Computed values

Compound	Symmetry	System	Functional	Remark	Result
Bi2TeO6	P21/c	O vacancy, site 4e at 0.14 0.09 0.22	HSE06	further charges may be stable	(2+/0) charge transition level above the VBM 2.16 eV; (2+/0) charge transition level below the CBM 2.75 eV
La4N2Se3	C2/c	interstitial N	DD-RSH-CAM	further charges may be stable	(3+/+) charge transition level above the VBM 1.22 eV; (3+/+) charge transition level below the CBM 1.38 eV; (+/0) charge transition level above the VBM 1.65 eV; (+/0) charge transition level below the CBM 0.95 eV; (0/−) charge transition level above the VBM 1.77 eV; (0/−) charge transition level below the CBM 0.83 eV
NaDySe2	R-3m	Mg on Dy's site	r2SCAN+rVV10 with HSE06 band edges	further charges may be stable; 4f levels left out	(0/−) charge transition level above the VBM 0.30 eV; (0/−) charge transition level below the CBM 2.31 eV
Ba3AlF9	#62	titanium dopant on an aluminum site	HSE06	-	(+/0) charge transition level above the VBM 4.40 eV; (+/0) charge transition level below the CBM 4.55 eV; (0/−) charge transition level above the VBM 6.83 eV; (0/−) charge transition level below the CBM 2.12 eV; (−/2−) charge transition level above the VBM 8.27 eV; (−/2−) charge transition level below the CBM 0.68 eV
Ag3NbS4	#215	interstitial sulfur	HSE06	-	(+/0) charge transition level above the VBM 0.18 eV; (+/0) charge transition level below the CBM 2.38 eV; (0/−) charge transition level above the VBM 2.08 eV; (0/−) charge transition level below the CBM 0.47 eV
Cu2MgSiSeS3	#8	fluorine dopant on a sulfur site, 2a site at (0.89, 0, 0.73)	DD-RSH-CAM	-	(+/−) charge transition level above the VBM 2.14 eV; (+/−) charge transition level below the CBM 1.23 eV
ZnSe	-	lithium–nitrogen defect pair (Li_Zn–N_Se)	HSE06	-	(−/2−) charge transition level above the VBM 1.00 eV; (−/2−) charge transition level below the CBM 1.42 eV
Ba3In2P4	#15	oxygen dopant on a phosphorus site, 8f site at (0.16, 0.09, 0.57)	HSE06	further charges may be stable	(+/−) charge transition level above the VBM 1.12 eV; (+/−) charge transition level below the CBM 0.70 eV
rhombohedral LaOF	-	oxygen vacancy	r2SCAN with HSE06 band edges	further charges may be stable	(2+/+) charge transition level above the VBM 3.50 eV; (2+/+) charge transition level below the CBM 2.35 eV; (+/0) charge transition level above the VBM 4.62 eV; (+/0) charge transition level below the CBM 1.23 eV
ordered Ga0.5Al0.5P	#115	magnesium dopant on an aluminum site	HSE06	-	(0/−) charge transition level above the VBM 0.06 eV; (0/−) charge transition level below the CBM 2.23 eV
Ag2BeSiS4	#82	antisite sulfur on the silicon sublattice	r2SCAN with HSE06 band edges	-	(−/2−) charge transition level above the VBM 1.89 eV; (−/2−) charge transition level below the CBM 1.49 eV; (2−/4−) charge transition level above the VBM 2.79 eV; (2−/4−) charge transition level below the CBM 0.59 eV
TiS2	#166	aluminum dopant on a titanium site	DD-RSH-CAM	-	(0/−) charge transition level above the VBM 0.00 eV; (0/−) charge transition level below the CBM 0.74 eV
ordered Hf0.5Zr0.5O2	#7	strontium–vacancy defect pair (Sr_Hf–V_O), compositionally ordered alloy	HSE06	-	(0/−) charge transition level above the VBM 4.22 eV; (0/−) charge transition level below the CBM 1.36 eV; (−/2−) charge transition level above the VBM 4.79 eV; (−/2−) charge transition level below the CBM 0.80 eV; (2−/4−) charge transition level above the VBM 5.37 eV; (2−/4−) charge transition level below the CBM 0.21 eV
AgCd2AlS4	#121	antisite aluminum on the cadmium sublattice	HSE06	-	(+/0) charge transition level above the VBM 2.43 eV; (+/0) charge transition level below the CBM 0.04 eV
Sr2GaTaO6	#87	lanthanum dopant on a strontium site	r2SCAN with HSE06 band edges	further charges may be stable	(+/0) charge transition level above the VBM 4.87 eV; (+/0) charge transition level below the CBM 0.79 eV
Na2Ga2GeO6	#12	antisite gallium on the sodium sublattice	HSE06	further charges may be stable	(2+/0) charge transition level above the VBM 3.40 eV; (2+/0) charge transition level below the CBM 1.75 eV
4H-SiC	-	titanium in an interstitial position	DD-RSH-CAM	-	(+/0) charge transition level above the VBM 3.05 eV; (+/0) charge transition level below the CBM 0.31 eV
ZrMo2O8	#12	antisite zirconium on the molybdenum sublattice	DD-RSH-CAM	-	(4+/2+) charge transition level above the VBM 2.67 eV; (4+/2+) charge transition level below the CBM 3.25 eV; (2+/+) charge transition level above the VBM 2.83 eV; (2+/+) charge transition level below the CBM 3.08 eV; (−/2−) charge transition level above the VBM 3.23 eV; (−/2−) charge transition level below the CBM 2.69 eV
CaHfS3	Pnma	Ca on Hf's site	r2SCAN with HSE06 band edges	further charges may be stable	(−/2−) charge transition level above the VBM 0.38 eV; (−/2−) charge transition level below the CBM 1.96 eV
CuBSeS	#9	manganese dopant on a copper site	r2SCAN with HSE06 band edges	-	(+/0) charge transition level above the VBM 1.72 eV; (+/0) charge transition level below the CBM 0.66 eV
antifluorite Na2S	#225	sulfur vacancy	HSE06	further charges may be stable	(2+/+) charge transition level above the VBM 1.51 eV; (2+/+) charge transition level below the CBM 2.02 eV; (+/0) charge transition level above the VBM 2.50 eV; (+/0) charge transition level below the CBM 1.03 eV
Cu2Ga2TeS3	#5	thulium dopant on a copper site	HSE06	further charges may be stable; 4f levels left out	(2+/0) charge transition level above the VBM 1.00 eV; (2+/0) charge transition level below the CBM 0.77 eV
Y4Zr3O12	#2	cobalt dopant on a zirconium site, 1a site at (0, 0, 0)	r2SCAN with HSE06 band edges	further charges may be stable	(−/2−) charge transition level above the VBM 3.14 eV; (−/2−) charge transition level below the CBM 2.69 eV; (2−/3−) charge transition level above the VBM 5.52 eV; (2−/3−) charge transition level below the CBM 0.30 eV
ZnInPS	R3m	S on P's site	HSE06	-	(+/0) charge transition level above the VBM 1.68 eV; (+/0) charge transition level below the CBM 0.02 eV
SnS2	#227	hydrogen in an interstitial position	r2SCAN with HSE06 band edges	-	(+/0) charge transition level above the VBM 2.03 eV; (+/0) charge transition level below the CBM 0.04 eV
CuAlBr4	P-42c	Ti on Al's site	HSE06	-	(+/0) charge transition level above the VBM 0.64 eV; (+/0) charge transition level below the CBM 3.35 eV; (0/−) charge transition level above the VBM 2.76 eV; (0/−) charge transition level below the CBM 1.23 eV
BaAlF5	P21/c	Si on Al's site, site 4e at 0.42 0.61 0.65	HSE06	-	(+/−) charge transition level above the VBM 7.66 eV; (+/−) charge transition level below the CBM 2.01 eV
Bi2TeS2	#160	fluorine dopant on a tellurium site	DD-RSH-CAM	-	(+/0) charge transition level above the VBM 1.08 eV; (+/0) charge transition level below the CBM 0.00 eV
alpha-V2O5	Pmmn	Mo on V's site	r2SCAN+rVV10 with HSE06 band edges	further charges may be stable	(+/0) charge transition level above the VBM 2.71 eV; (+/0) charge transition level below the CBM 0.55 eV
zinc-blende SiGe	F-43m	Sb on Si's site next to interstitial H, an ordered alloy	HSE06	Sb_Si–H_i(0) can rearrange into a lower defect; Sb_Si–H_i can rearrange into a lower defect	(2+/0) charge transition level above the VBM 0.07 eV; (2+/0) charge transition level below the CBM 1.03 eV
m-ZrO2	-	silicon–oxygen defect pair (Si_Zr–O_i)	r2SCAN	the host may rearrange around Si_Zr–O_i(+2)	(2+/+) charge transition level above the VBM -0.01 eV
RbCu2VS4	#40	hydrogen in an interstitial position	HSE06	-	(+/0) charge transition level above the VBM 0.59 eV; (+/0) charge transition level below the CBM 1.56 eV